Calculated properties

At the HSE level, ordered Zr₀.₇₅Ti₀.₂₅N in No. 139 shows a density of states within about 0.4 eV of the Fermi level of 0.337 states/eV per atom.
According to HSE, the Sc₃Pd₂Cu (110) surface in No. 123 (9.2 Å film) has a work function of 3.5 eV.
According to HSE, a thin film exposing the (100) face of CaAu₂Si₂ (about 11 Å thick, with Ni for the outermost Au) has a density of states within about 0.2 eV of the Fermi level of 0.329 states/eV per atom.
At the GGA-PBEsol level, Au4SiO4 in P42/n shows a volume of 15 Å³/atom.
At the BEEF-vdW level, U₂Ir₂Sn in No. 127 (remark: doubtful: it includes the strain energy of another functional's geometry) shows a formation energy of -0.5 eV/atom.
At the PET-OMat-S+D3(BJ) (machine-learned potential) level, ordered InP₀.₅Sb₀.₅ in No. 5 shows an elastic Debye temperature of 228.7 K.
According to r²SCAN, neutral Al on the Cu site (site 1 of 2) in Cu₃AlS₄ in No. 121 (40-atom cell) has a density of states within about 0.4 eV of the Fermi level of 0.570 states/eV per atom.
At the GGA-PBEsol level, a substitutional Ge impurity at the Ga site (next to 1 In, 2 S and 1 Se) in a sheet of In₃Ga₃SSe₅ (1 in 9) (remark: doubtful) shows a substitution energy of 1.4 eV.
According to vdW-DF-C09, TiCoNiCu in No. 216 has a density of states within about 0.4 eV of the Fermi level of 0.615 states/eV per atom.
At the GGA-PBEsol level, the Ti₆BP₂ (10-10) surface in No. 189 (16.9 Å film) shows a surface energy of 2.5 J/m2.
According to HSE, the FeF₂ (001) surface in No. 60 (9.8 Å film) (remark: not the ground state; doubtful: it includes the strain energy of another functional's geometry) has a surface energy of 0.6 J/m2.
According to r²SCAN, a substitutional Y impurity at the Ca site in perovskite RbCaH₃ (7.14% Y) has a lattice constant a of 4.510 Å, a mean distance from the doped site to its 6 nearest neighbours of 2.185 Å and a change in volume per atom of -0.315 %.